First-principles data

amorphous InGaZnO4, O atom (neighbours Zn at 1.95 Å (which has 4 O), Ga at 1.95 Å (5 O), In at 2.15 Å (5 O), Zn at 2.22 Å (4 O); 2.44 Å from the defect) at interstitial H (charge 0; as H on metal; nearest metals Zn at 1.6 Å, In at 2.0 Å, Zn at 2.5 Å, Zn at 2.7 Å and Ga at 3.0 Å) by LAK on r²SCAN geometries (remark: a learned potential made the glass; the structure isn't a minimum in HSE06; this form is never the stable one in HSE06) → l = 0 component of the spin population in the atom's PAW augmentation sphere 0.004 electrons, l = 1 projected spin population in the atom's PAW augmentation sphere 0.093 electrons
electron-impact dissociative attachment of ReF6 gas forming ReF5 and F⁻ by ωB97M-V//ωB97X-D3(BJ) (remark: not checked against measurements) → 0 K thermochemical limit for the reaction 0.50 eV
electron-impact cracking of Si(O)H gas to SiH⁺ + O + 2e⁻ by CCSD(T)//ωB97X-D3(BJ) (remark: not checked against measurements) → 0 K thermochemical limit for the reaction 13.88 eV
ABC-type thermal ALD of Ru on Ru(0001) (A = Ru(1,3-butadiene)(PhEt), B = CH3CH2I, C = H2), doses: 10 Pa for 2 s then 100 Pa for 10 s then 100 Pa for 10 s, with 5 s purges, PhEt: ethylbenzene by a mean-field microkinetic model on RPBE//rev-vdW-DF2 (worse than guessing on published processes) (remark: this model missed its lab check; the precursor already loosens a ligand as it lands; the model has no sink for the precursor's carbon, so any that stays limits growth; self-limited growth, with solid C favoured) → net growth per cycle of ruthenium at a deposition temperature of 300 °C 0.29 atoms/nm², net growth per cycle of ruthenium at a deposition temperature of 400 °C 0.28 atoms/nm²
monoclinic zirconium(IV) oxide, Al_Zr center, charge 0, spin 1/2, about C1 symmetry, nucleus: Zr with 7 O at 2.03 to 2.34 Å, 2.34 Å from the atom with the most spin by DD-PBE0 on HSE06 geometries (remark: a lower, rearranged state exists) → quadrupole interaction constant eQV_zz/h for zirconium-91 -35.4 MHz, Voronoi spin population of the atom -0.010 electrons
tantalum(III) nitride (P-6m2), vacancy-assisted nickel migration, replacing tantalum, with a tantalum-site vacancy as its partner by optB86b-vdW on r²SCAN geometries (remark: not checked against measurements) → solute–vacancy binding enthalpy at 0 K (positive when the pair is bound) 0.41 eV
4H-SiC (P63mc), Cl on C's site next to interstitial H, 4H polytype, charge 0, Cs symmetry, local vibrational mode: the highest of 3, mainly a stretch of Si-H by r2SCAN → mode frequency (harmonic) 2236 cm-1, harmonic wavenumber with deuterium substituted for the hydrogen atom of the defect 1601 cm-1
aqueous [MoO2F3(OH)]³⁻, octahedral, doublet by B3LYP-D4/C-PCM with 12 explicit outer waters → ⟨d(Mo–F)⟩ 2.108 Å, mean Mo–O(oxido) bond length 1.778 Å, average Mo–OH bond length 2.027 Å, number of H-bonds donated by the solute to the outer waters 0.00, number of H-bonds accepted from outer-shell waters 12
gas-phase oxygen transfer Ir(acac) + N2O → IrO(acac) + N2, acac: acetylacetonate by PBE0-D3(BJ)//ωB97X-D3(BJ) (remark: the same calculation in ωB97M-V missed its lab check on activation energies; strong spin-orbit coupling is left out) → enthalpy of activation at 298 K (triplet pathway, from separated reactants) -11.1 kJ mol⁻¹
one Ni atom on free-standing pristine monolayer h-BN, at 6% biaxial tension by HSE06+rVV10 on r²SCAN+rVV10 geometries (remark: the same calculation in r2SCAN+rVV10 missed its lab check) → E_ads at the most favorable site, referenced to the isolated atom, positive for binding 0.58 eV, transition-state energy for penetration relative to the free atom 1.52 eV
gas-phase reaction BMe2(SiH3) → BMe(SiH3) + Me by a collision-limit estimate on PBE0-D3(BJ) (remark: not checked against measurements) → upper-bound log10 k(p→∞) at 200 °C, with k in s⁻¹ -27.0, upper-bound log10 k(p→∞) at 300 °C, with k in s⁻¹ -19.1, upper-bound log10 k(p→∞) at 400 °C, with k in s⁻¹ -13.6
amorphous Al2O3 layer contacted on both sides by Mo(110), O atom (bonded to 3 Al at 1.83 to 1.91 Å and 1 Mo at 2.23 Å; 2.2 Å into the amorphous Al2O3 from the electrode's outer plane) in a stack by r2SCAN (remark: one small model of the interface; the stack has a lower, rebuilt form) → Bader charge on O in the ground state -1.71 e, electron accumulation on the atom upon its core ionization, counted over bands within approx. 1 eV of the Fermi level -0.01